Calculated properties

[B3LYP-D4/C-PCM] aqueous hydrolysis, with H3PO4 assisting, of the Si-O bond joining Si(CH2CH2CF3)(CH3)2 and OSiH3 in a silylated-oxide or low-k-film cluster model, 3 further explicit waters, etchant at 1 mol/L, direct path with no adduct (remark: this method missed its lab check): Gibbs free energy at 25 °C of the upper point relative to the lower point (points taken from the ωB97M-V barrier) = 108.8 kJ/mol
[B3LYP-D4/C-PCM] reaction Sn(OH)3-OSn(OH)2CH3 + HF (aqueous Sn–O cleavage, tin-oxo resist cluster model), 3 further explicit waters, etchant at 1 mol/L, a path on which the metal first binds the new group (remark: this method missed its lab check; the metal has fewer neighbors than in many solids, so may react far more easily than its film; the metal may hold too few waters; ωB97M-V's barriers on metals are below measured ones; forms with a further bridge, which can be much lower, were left out): Gibbs free energy at 25 °C of the upper point relative to the lower point (points taken from the ωB97M-V barrier) = 36.1 kJ/mol
[B3LYP-D4/C-PCM] OH⁻ attack on a SiH2(GeH3)-GeH3 cluster representing SiGe with Si–Ge bond rupture in aqueous medium, 6 further explicit waters, etchant at 1 mol/L, associative path (remark: this method missed its lab check; ωB97M-V's barriers for Ge and SiGe are far above those from measured etch rates): Gibbs free energy at 25 °C of the upper point relative to the lower point (points taken from the ωB97M-V barrier) = 75.5 kJ/mol
[B3LYP-D4/C-PCM] OH⁻ attack on a Hf(OH)3-OHf(OH)3 cluster representing HfO2 with Hf–O bond rupture in aqueous medium, 6 further explicit waters, etchant at 1 mol/L, hydrolysis (remark: this method missed its lab check; the metal has fewer neighbors than in many solids, so may react far more easily than its film; the metal may hold too few waters; ωB97M-V's barriers on metals are below measured ones; forms with a further bridge, which can be much lower, were left out): Gibbs free energy at 25 °C of the upper point relative to the lower point (points taken from the ωB97M-V barrier) = 52.7 kJ/mol
[B3LYP-D4/C-PCM] the aqueous cleavage of the Ga-N bond of GaCl2(H2O)-NH2 (a cluster model of GaN) by H3PO4, 3 further explicit waters, etchant at 1 mol/L, a path on which the metal first binds the new group (remark: this method missed its lab check; the metal has fewer neighbors than in many solids, so may react far more easily than its film; the metal may hold too few waters; ωB97M-V's barriers on metals are below measured ones): Gibbs free energy at 25 °C of the upper point relative to the lower point (points taken from the ωB97M-V barrier) = 37.6 kJ/mol
[B3LYP-D4/C-PCM] the aqueous cleavage of the Si-N bond of SiF3-N(CH3)2 (a cluster model of SiCN) by HF, 3 further explicit waters, etchant at 1 mol/L, associative path (remark: this method missed its lab check; rough, as its top isn't a saddle; ωB97M-V's Si-N barriers are far below those from measured etch rates): Gibbs free energy at 25 °C of the upper point relative to the lower point (points taken from the ωB97M-V barrier) = 63.2 kJ/mol
[B3LYP-D4/C-PCM] the aqueous cleavage of the Si-N bond of Si(OH)3-NHSi(CH3)3 (a cluster model of SiCN) by HF with H3O⁺, 3 further explicit waters, etchant at 1 mol/L, its parts already together, associative path (remark: this method missed its lab check; ωB97M-V's Si-N barriers are far below those from measured etch rates): Gibbs free energy at 25 °C of the upper point relative to the lower point (points taken from the ωB97M-V barrier) = 27.5 kJ/mol
[B3LYP-D4/C-PCM] the aqueous cleavage of the Sc-O bond of ScCl2(H2O)-OSc(OH)2(H2O) (a cluster model of Sc2O3) by F⁻, 3 further explicit waters, etchant at 1 mol/L, a path on which the metal first binds the new group (remark: this method missed its lab check; another path, with a much lower barrier, may be taken instead; the metal has fewer neighbors than in many solids, so may react far more easily than its film; the metal may hold too few waters; ωB97M-V's barriers on metals are below measured ones; forms with a further bridge, which can be much lower, were left out): Gibbs free energy at 25 °C of the upper point relative to the lower point (points taken from the ωB97M-V barrier) = 50.7 kJ/mol
[B3LYP-D4/C-PCM] W–O bond scission in WO2(OH)-OWO2OH, a molecular model of WO3, via acidic hydrolysis with H3O⁺ in water, 4 further explicit waters, etchant at 1 mol/L, hydrolysis (remark: this method missed its lab check; the vibrations don't confirm a saddle; the metal has fewer neighbors than in many solids, so may react far more easily than its film; the metal may hold too few waters; ωB97M-V's barriers on metals are below measured ones; forms with a further bridge, which can be much lower, were left out): Gibbs free energy at 25 °C of the upper point relative to the lower point (points taken from the ωB97M-V barrier) = 39.2 kJ/mol